DFT results

compound; symmetry; case; functional; energy of substitution [eV]
zirconium platinum germanide ZrPtGe; F-43m; Ta replacing Zr, 1 in 8; PBEsol; 2.32
β-Si3N4; -; In replacing Si, 1 in 12; PBE; 5.75